Simulation summary

At the r²SCAN on HSE06 geometries level, a La–Ta defect pair (La_Hf–Ta_Hf) in m-HfO2 (charge -1, spin 1/2, about C1 symmetry, nucleus: Hf with 7 O at 2.05 to 2.23 Å, 3.39 Å from the atom with the most spin) shows a net spin on the atom (in its Voronoi cell) of 0.010 electrons.